First-principles data

MoN [P63/mmc], at 1.5 GPa
functional: DFT-r2SCAN
length of lattice vector a: 2.842 Å
lattice parameter c: 11.38 Å
crystal density: 9.178 g/cm^3
mean nearest-neighbour distance: 2.153 Å
d_min(N–first shell): 2.135 Å
longest N–neighbour distance in the first coordination sphere: 2.208 Å
observed: MoN (hexagonal) at ambient pressure: density = 9.2 g/cm³ (298 K)

YScO4 [Cm, monoclinic]
functional: DFT-PBEsol
B0: 170 GPa

Ga2InSbN4 [R3m, rhombohedral]
functional: SevenNet-l3i5 (machine-learned potential)
ΔHf: 0.01 eV per atom

Ca4SeSF4 [Cmmm, orthorhombic]
functional: r2SCAN+SOC
mh* (harmonic average over directions): 0.854 mₑ